Simulation summary

Calculations on ordered Si2.5Ge0.5N4 (Pm) (+1.5% (001) biaxial strain, out-of-plane dimension fixed) with GFN1-xTB (tight binding) yield a hole mass (harmonic mean over directions) of 1.856 m_e, an energy relative to the unstrained cell of 6.746 meV/atom and a mean in-plane stress, positive in tension of 6.041 GPa.
Calculations on CaPbAl4Se8 (P422) with PBE yield a hole mass (harmonic mean over directions) of 1.083 m_e.
Calculations on anatase TiO2 (I4_1/amd) (biaxially strained by +3% in the (100) plane) with r2SCAN (remark: doubtful) yield a hole mass (harmonic mean over directions) of 1.554 m_e. Measurements on unstrained TiO2 (anatase, I41/amd) find a hole mass of 0.8 m_e.
With PBEsol, we obtain for Pb2ZrSnO6 (P4mm) (-0.5% biaxial strain in the (110) plane) a hole mass (harmonic mean over directions) of 1.003 m_e, an energy relative to the unstrained cell of 0.693 meV/atom and a mean in-plane stress, positive in tension of -1.314 GPa.